Crystal & Case & Functional & Remark & F 1s chemical shift relative to F bonded to C in gas-phase Hhfac, mean over 3 alike atoms [eV] \\
\hline
fluorinated monoclinic HfO2(001) surface with 7.6 bridging F atoms per nm² & F atom (bonded to C, and to Hf of the surface) of intact adsorbed hexafluoroacetylacetone (enol), coverage 0.95 per nm² & PBEsol ΔSCF on r2SCAN+rVV10 geometries & not checked against measurements; one of several forms of this termination; the surface is metastable, as it has a lower form; at best metastable, as a reacted form is lower & -0.56 \\